At the ωB97M-V//ωB97X-D3(BJ) level, the gas-phase dissociation S(NMe2)2 → S(NMe2) + NMe2 (remark: not checked against measurements) shows a ΔE_diss(0 K) of 2.07 eV.
At the PBE0-D3(BJ)//ωB97X-D3(BJ) level, the gas-phase dissociation Hf(OMe)4(NMe3) → Hf(OMe)4 + NMe3 (remark: not checked against measurements) shows a ΔE_diss(0 K) of 0.70 eV.